Simulation summary

PBEsol on HSE06 geometries run on rutile SnO2 [P4_2/mnm], In–Nb complex (In(Sn)–Nb(Sn)), charge +1, spin 1/2, about Cs symmetry, nucleus: Sn with 6 O at 2.05 to 2.11 Å, 4.9 Å from the atom with the most spin, mean of 2 alike (remark: the isotropic part lacks core polarization) finished: ¹¹⁹Sn isotropic hyperfine parameter = 22.3 MHz, axial component b of the tin-119 hyperfine tensor (A∥ = A_iso + 2b) = -0.22 MHz